Calculations on LiMgPtPb [F-43m] with DFT-LDA yield a density of electronic states g(E) within roughly 0.2 eV on either side of the Fermi level of 0.264 states/eV per atom and a mean Fermi velocity ⟨vF⟩ of 9.655 10⁵ m/s.